* Al2Ni2CoTi in P3m1, #156, (0001) biaxial strain, ε = +1%: PBE density of electronic states g(E) within roughly 0.2 eV on either side of the Fermi level 0.818 states/eV per atom, strain-induced change in total energy 2.567 meV/atom, mean biaxial stress (tension positive) 3.461 GPa
* Ti3HfN4 in Cmmm, #65, (100) biaxial strain, ε = +3%: r2SCAN density of electronic states g(E) within roughly 0.2 eV on either side of the Fermi level 0.425 states/eV per atom, strain-induced change in total energy 31.11 meV/atom, mean biaxial stress (tension positive) 16.05 GPa
* Co3Mn in Pm-3m, #221: WC (remark: doubtful) density of electronic states g(E) within roughly 0.2 eV on either side of the Fermi level 1.885 states/eV per atom, average electron speed at the Fermi level 2.245 10⁵ m/s
* alpha-aluminum: r2SCAN density of electronic states g(E) within roughly 0.2 eV on either side of the Fermi level 0.348 states/eV per atom, average electron speed at the Fermi level 15.40 10⁵ m/s, Hill-averaged shear modulus GH 45.64 GPa, Young's modulus (Voigt–Reuss–Hill average) 117.6 GPa, elastic stiffness constant C11 145.5 GPa, elastic stiffness constant C12 66.15 GPa [experimental value: shear modulus = 25 GPa (approximate), Young's modulus = 68.9 GPa (wire), C11 = 108.2 GPa (fcc, single crystal, 298 K), C12 = 62.2 GPa (single crystal, 293 K, isothermal)]
* zinc blende tantalum carbide: PBEsol density of electronic states g(E) within roughly 0.2 eV on either side of the Fermi level 0.358 states/eV per atom, average electron speed at the Fermi level 6.965 10⁵ m/s, Hill-averaged shear modulus GH 83.88 GPa, Young's modulus (Voigt–Reuss–Hill average) 225.2 GPa, total energy with respect to the NaCl-type structure 620.7 meV/atom [experimental value: TaC (B1, Fm-3m): shear modulus = 220 GPa (300 K); TaC (Fm-3m): Young's modulus = 560 GPa]
* NiPtCoFe in Pmmm, #47, under 1.5 GPa pressure: PBE density of electronic states g(E) within roughly 0.2 eV on either side of the Fermi level 0.673 states/eV per atom, spin polarization near EF -52.48 %, largest local magnetic moment (spin contribution) 2.881 μ_B
* Ti2Sr2Sb2OF2 in I4/mmm, #139, with the lattice vectors of Sr2Ti2As2OF2: LAK density of electronic states g(E) within roughly 0.2 eV on either side of the Fermi level 0.388 states/eV per atom
* MoSSe in P-3m1, #164, with the lattice vectors of HfSSe: optB88-vdW (remark: doubtful) density of electronic states g(E) within roughly 0.2 eV on either side of the Fermi level 0.748 states/eV per atom
* rock-salt SnSb in Fm-3m: WC density of electronic states g(E) within roughly 0.2 eV on either side of the Fermi level 0.484 states/eV per atom, average electron speed at the Fermi level 12.91 10⁵ m/s
* PbZnV4C2 in P-6m2, #187: PBEsol density of electronic states g(E) within roughly 0.2 eV on either side of the Fermi level 0.765 states/eV per atom
* VNb2HfC4 in R3m, #160, (0001) biaxial strain, ε = +0.5%: PBE density of electronic states g(E) within roughly 0.2 eV on either side of the Fermi level 0.425 states/eV per atom, strain-induced change in total energy 0.961 meV/atom, mean biaxial stress (tension positive) 2.778 GPa
* Si5C3Ge2 in R3m, #160: PBE density of electronic states g(E) within roughly 0.2 eV on either side of the Fermi level 0.178 states/eV per atom
* Mo3VN4 in P2/m, #10: LDA density of electronic states g(E) within roughly 0.2 eV on either side of the Fermi level 0.509 states/eV per atom
* SrTiSn2Si2 in Amm2: PBEsol density of electronic states g(E) within roughly 0.2 eV on either side of the Fermi level 0.702 states/eV per atom
* AlCuAgPt in Pmmm, #47: PBE density of electronic states g(E) within roughly 0.2 eV on either side of the Fermi level 0.376 states/eV per atom, average electron speed at the Fermi level 6.931 10⁵ m/s
* PtLa2O4 in I4/mmm, #139: PBEsol (remark: doubtful) density of electronic states g(E) within roughly 0.2 eV on either side of the Fermi level 0.276 states/eV per atom
* La2TiScO6 in P4/mmm: PBEsol density of electronic states g(E) within roughly 0.2 eV on either side of the Fermi level 0.334 states/eV per atom
* ScBe5 in P6/mmm, #191: RPBE density of electronic states g(E) within roughly 0.2 eV on either side of the Fermi level 0.260 states/eV per atom
* Cu2Ru3 in P-3m1, #164: PBE density of electronic states g(E) within roughly 0.2 eV on either side of the Fermi level 1.429 states/eV per atom, spin polarization near EF -3.16 %, largest local magnetic moment (spin contribution) 0.724 μ_B
* SnSi3CGe3 in Amm2, -2% uniaxial strain along [010]: PW91+SOC density of electronic states g(E) within roughly 0.2 eV on either side of the Fermi level 0.241 states/eV per atom
* TaBaAsO2 in P4/mmm, #123: LDA (VWN) density of electronic states g(E) within roughly 0.2 eV on either side of the Fermi level 0.216 states/eV per atom
* SnGeTe2 in P4mm, #99: PBE density of electronic states g(E) within roughly 0.2 eV on either side of the Fermi level 0.438 states/eV per atom, average electron speed at the Fermi level 5.151 10⁵ m/s
* Heusler SnCo2Ti: PBE (remark: doubtful) density of electronic states g(E) within roughly 0.2 eV on either side of the Fermi level 0.300 states/eV per atom
* AlB3N3As in P3m1, #156, under 2 GPa pressure: LDA density of electronic states g(E) within roughly 0.2 eV on either side of the Fermi level 0.222 states/eV per atom